Formula; Symmetry; Case; Functional; Remark; Calculated VBM–CBM gap [eV]; expt.
(1 0 0) SrIn8 surface; I4/mmm, no. 139; 4.9-Å-thick slab; DFT-HSE06; -; 0.00; -
AuCu2NiSn2; C2/m; (100) surface, 13.0 Å film; r2SCAN+rVV10; -; 0.00; -
Ta5Rh4Pd; P4/mmm; (101) surface, 11.2 Å film; DFT-HSE06; -; 0.00; -
(1 0 0) HfNb2N surface; P4/nmm, no. 129; 6.5-Å-thick slab; DFT-HSE06; -; 0.00; -
(10-10) rhenium trioxide surface; P6/mmm, no. 191; 12.3-Å-thick slab; DFT-HSE06; -; 0.00; bulk ReO3 (Pm-3m): band gap = 0 eV (metallic, no gap)
(0 1 0) Cs2PdS2 surface; Immm, no. 71; 18.4-Å-thick slab; DFT-HSE06; -; 1.67; -
BaS6; C2/c, no. 15; -; TPSSh; -; 1.94; -
YbAu2Si2; -; (100)-oriented film, roughly 11 Å in thickness, outermost Au sites occupied by Pt; DFT-r2SCAN; 4f levels left out; 0.00; -
InPd4Sb3; -; (010)-oriented film, thickness: approx. 11 Å, indexing: ordered cell, substitution: Bi for outermost Sb; DFT-HSE06; -; 0.00; -
Nb4BSi; P4/mcc; (101) surface, 5.7 Å film; DFT-PBEsol; -; 0.00; -
(1 0 0) Hf2IrSi2 surface; Immm, no. 71; 3.8-Å-thick slab; r2SCAN+SOC; -; 0.00; -
(0 0 1) LiInSi2O6 clinopyroxene surface; -; 7.6-Å-thick slab; DFT-HSE06; -; 3.28; -
SrBe2N2; I4/mcm; (101) surface, 8.9 Å film; DFT-HSE06; -; 2.69; -
BaTiO3; Amm2; -; DFT-HSE06; -; 3.55; BaTiO3 (P4mm): band gap = 3.1 eV (single crystal)
Zn3Se2Te; F222, no. 22; -; GW (G0W0@r2SCAN); -; 2.31; -
ordered Mg0.5Cd0.5S; -; (010)-oriented film, roughly 13 Å in thickness, outermost Mg sites occupied by Hg; DFT-PBEsol; -; 0.00; -
Sc2IrO6; P42/mnm; -; DFT-HSE06; -; 0.00; -
(1 1 0) ordered Sr2.5Ca0.5Zn2 surface; P4/mmm, no. 123; 10.9-Å-thick slab; DFT-PBEsol; -; 0.00; -
CoNiCu2; R3m; (11-20) surface, 7.4 Å film; DFT-PBEsol; -; 0.00; -
Co2Fe3Ni3; P4mm, no. 99; -; DFT-HSE06; -; 0.00; -
(1 1 0) VIr2Zn surface; P4/mmm, no. 123; 5.9-Å-thick slab; rev-vdW-DF2; -; 0.00; -
(1 0 0) Y2Pd2In surface; P4/mbm, no. 127; 15.3-Å-thick slab; DFT (LDA); -; 0.00; -
Sc3NiAu2; P-3m1, no. 164; -; DFT-HSE06; -; 0.00; -
(11-20) Pt2PdTe6 surface; P-31m, no. 162; 10.5-Å-thick slab; DFT-HSE06; -; 0.00; -
In3AsSSe2; Pmn21, no. 31; -; DFT-r2SCAN; -; 0.53; -
Mg3Ga; -; (111)-oriented film, ca. 12 Å thick; SCAN+rVV10; -; 0.00; -
Li3NdBi2; P-3m1, no. 164; -; DFT-HSE06; -; 0.00; -
Cd4Sn2SeS7; Pm; -; DFT-r2SCAN; -; 1.97; -
ordered Ta2Ge0.5Si0.5; P4/mcc, no. 124; -; DFT-HSE06; -; 0.00; -
ScAgSe2; P212121; (100) surface, 6.0 Å film; DFT-r2SCAN; -; 1.29; -
RuSn2; I4/mcm; (100) surface, 6.4 Å film; DFT-HSE06; -; 0.00; -
Ta3Nb3S8; Pm; -; rMS-RPBEl; -; 0.00; -